Calculated properties

HSE06 predicts that FrPtF6 [R-3m] (-1% biaxial strain in the (0001) plane) (remark: doubtful: the cell isn't fully relaxed) has a calculated energy gap of 0.00 eV.
HSE06 predicts that SrFeCoSi2 [F222] has a calculated energy gap of 0.00 eV.
HSE06 gives Zr6WPt [I4/mmm] (at 3 GPa) a calculated energy gap of 0.00 eV.
optB88-vdW predicts that In2PSb [I-42d] has a calculated energy gap of 0.00 eV.